{"compound": "V2AlC MAX phase", "space_group": "P63/mmc, no. 194", "method": "DFT (r2SCAN)", "mean linear expansion coefficient α at 1000 K [ppm/K]": 9.1, "mean linear expansion coefficient α at 1300 K [ppm/K]": 9.3}
{"compound": "Mg4MnSe5", "space_group": "Cm, no. 8", "method": "r2SCAN+rVV10 and HSE06", "remark": "signs depend on the cell's orientation", "piezoelectric charge coefficient d11 [pC/N]": 4.8, "piezoelectric charge coefficient d12 [pC/N]": -1.8, "piezoelectric charge coefficient d13 [pC/N]": -3.0, "piezoelectric charge coefficient d15 [pC/N]": 3.6, "piezoelectric charge coefficient d24 [pC/N]": -8.4, "piezoelectric charge coefficient d26 [pC/N]": -3.9}
{"compound": "SrZrO3", "space_group": "Pnma", "method": "DFT (r2SCAN)", "binding energy Eb of the Frohlich hole polaron [meV]": 553, "electron Fröhlich polaron binding energy [meV]": 188}
{"compound": "Ba2SrMoO6", "space_group": "C2/m", "method": "DFT (r2SCAN)", "highest infrared-active longitudinal optical mode frequency [cm^-1]": 701}
{"compound": "Dy2SnS5", "space_group": "Pbam", "method": "DFT (r2SCAN)", "constant-volume specific heat capacity at 298 K [J/(g K)]": 0.303}
{"compound": "Ag2TiTeO6", "space_group": "R3, no. 146", "method": "DFT (r2SCAN)", "formation energy from the elements [eV per atom]": -1.48}
{"compound": "Ta3Sn", "space_group": "Pm-3n", "system": "at 300 K", "method": "DFT (r2SCAN)", "Λ_median of heat-carrying phonons [nm]": 13, "median group velocity of heat-carrying phonons [km s⁻¹]": 2.0, "τ_median of heat-conducting phonons [ps]": 6.1}
{"compound": "MgV3O8", "space_group": "C2/c, no. 15", "method": "r2SCAN+U", "V/N [A^3/atom]": 12.4}
{"compound": "alpha-MoB2", "space_group": "P6/mmm, no. 191", "method": "DFT (r2SCAN)", "remark": "has imaginary modes", "most negative vibrational frequency of the lattice [cm^-1]": -119, "maximum phonon wavenumber [cm^-1]": 892}
{"compound": "wurtzite-derived Zn2PN3", "system": "holes in the valence band", "method": "r2SCAN+SOC", "Seebeck coefficient (1e+18 cm⁻³ doping, 300 K) [μV K⁻¹]": 560, "Seebeck coefficient (1e+19 cm⁻³ doping, 300 K) [μV K⁻¹]": 364, "Seebeck coefficient (1e+20 cm⁻³ doping, 300 K) [μV K⁻¹]": 186, "Seebeck coefficient (1e+21 cm⁻³ doping, 300 K) [μV K⁻¹]": 95}
{"compound": "Bi7Ta3O18", "space_group": "C2/m", "method": "hybrid DFT (HSE06)", "ε_inf": 5.37, "refractive index": 2.32, "optical anisotropy Δn": 0.106, "normal-incidence reflectivity from ε∞": 0.158, "electronic contribution to the polarizability [Å³ per formula unit]": 57.8}
{"compound": "InTaO4", "space_group": "Pnc2, no. 30", "system": "temp. 300 K", "method": "DFT (r2SCAN)", "Λ_median of heat-carrying phonons [nm]": 57, "median group velocity of heat-carrying phonons [km s⁻¹]": 2.7, "τ_median of heat-conducting phonons [ps]": 17}
{"compound": "CaRh2B2", "space_group": "Fddd, no. 70", "method": "r2SCAN+SOC", "remark": "The undoped crystal's own electrons and holes change the coefficient by 10 μV/K or more up to 10²¹ per cm³ at 300 K, up to 10²¹ at 600 K and up to 10²¹ at 900 K, and the second set's often at heavier doping and lower temperature too. Those values hang on the overlap, and on giving electrons and holes the same relaxation time. r2SCAN can close a real gap. HSE06 gives these bands no gap", "thermopower S (undoped, T = 300 K) [μV K⁻¹]": 8, "thermopower S (undoped, T = 600 K) [μV K⁻¹]": 13, "thermopower S (undoped, T = 900 K) [μV K⁻¹]": 16}
{"compound": "Ba3AlSb3", "space_group": "Cmce, no. 64", "system": "temp. 300 K", "method": "r2SCAN+rVV10", "phonon thermal conductivity [W/m·K]": 1.2, "isotopically pure κph [W/m·K]": 1.2, "phonon thermal conductivity κph in grains of size 100 nm [W/m·K]": 0.86, "thermal diffusivity α (lattice only) [mm²/s]": 1.1, "heat capacity at constant volume (Cv) [MJ/(m³ K)]": 1.04, "heat-capacity-weighted relative anharmonic linewidth (% of phonon frequency)": 1.4}
{"compound": "CaAlPO", "space_group": "Pmc21, no. 26", "method": "DFT (r2SCAN)", "remark": "signs depend on the cell's orientation", "lattice-mediated part of the Pockels coefficient r33 [pm/V]": 0.75, "lattice-mediated part of the Pockels coefficient r23 [pm/V]": 0.89, "lattice-mediated part of the Pockels coefficient r13 [pm/V]": 0.58, "lattice-mediated part of the Pockels coefficient r42 [pm/V]": 0.44, "lattice-mediated part of the Pockels coefficient r51 [pm/V]": 0.25}
{"compound": "ordered Cd0.5Zn0.5S", "space_group": "Pna21, no. 33", "method": "DFT (r2SCAN)", "√⟨u_a²⟩ of Cd at 298 K [angstrom]": 0.122, "root mean square displacement (RMSD) of Cd along the crystallographic b axis at 298 K [angstrom]": 0.119, "r.m.s. amplitude of thermal vibration of Cd along the c-axis at T = 298 K [angstrom]": 0.123, "√⟨u_a²⟩ of Zn at 298 K [angstrom]": 0.111, "root mean square displacement (RMSD) of Zn along the crystallographic b axis at 298 K [angstrom]": 0.110, "r.m.s. amplitude of thermal vibration of Zn along the c-axis at T = 298 K [angstrom]": 0.112}
{"compound": "CuInTe2", "space_group": "Pmn21", "system": "at 300 K", "method": "r2SCAN+rVV10", "frequency below which phonons contribute 50% of κL in 100 nm grains [cm^-1]": 39, "frequency below which phonons contribute 90% of κL in 100 nm grains [cm^-1]": 79}
{"compound": "BaS3O9", "space_group": "P21, no. 4", "system": "electrons as charge carriers", "method": "r2SCAN+SOC", "remark": "The electrons are so heavy that they may hop rather than move in bands, which the calculation assumes", "peak relaxation-time-normalized power factor at 300 K [×10¹⁰ W/(m K² s)]": 3.4, "peak relaxation-time-normalized power factor at 600 K [×10¹⁰ W/(m K² s)]": 2.6, "peak relaxation-time-normalized power factor at 900 K [×10¹⁰ W/(m K² s)]": 2.0}
{"compound": "Ba2PtZrO6", "space_group": "Fm-3m", "system": "electrons", "method": "r2SCAN+SOC", "Seebeck coefficient (1e+18 cm⁻³ doping, 300 K) [μV K⁻¹]": -631, "Seebeck coefficient (1e+19 cm⁻³ doping, 300 K) [μV K⁻¹]": -432, "Seebeck coefficient (1e+20 cm⁻³ doping, 300 K) [μV K⁻¹]": -235, "Seebeck coefficient (1e+21 cm⁻³ doping, 300 K) [μV K⁻¹]": -57}
{"compound": "Rb2PO3F", "space_group": "Pnma, no. 62", "method": "DFT (r2SCAN)", "first moment of the normalized rubidium partial phonon density of states [cm^-1]": 81, "first moment of the normalized phosphorus partial phonon density of states [cm^-1]": 623, "first moment of the normalized oxygen partial phonon density of states [cm^-1]": 459, "first moment of the normalized fluorine partial phonon density of states [cm^-1]": 300}
{"compound": "BaPtSb", "space_group": "P-6m2, no. 187", "method": "PBEsol+SOC", "plasma energy ħω_p along a [eV]": 5.0, "Drude plasma energy ħω_p in the c direction [eV]": 1.7}
{"compound": "BaGe2As2", "space_group": "P42mc, no. 105", "method": "HSE06+SOC", "intrinsic charge-carrier density (ni, 600 K) [cm⁻³]": 3e+16, "intrinsic charge-carrier density (ni, 900 K) [cm⁻³]": 6e+17}
{"compound": "LaFeTeO6", "space_group": "P-31c", "system": "at 600 K", "method": "r2SCAN+U", "phonon frequency below which 50% of the heat is carried [cm^-1]": 63, "phonon frequency below which 90% of the heat is carried [cm^-1]": 272}
{"compound": "CoTi2O5", "space_group": "Cmcm, no. 63", "method": "r2SCAN+U", "formation energy from the elements [eV per atom]": -2.81}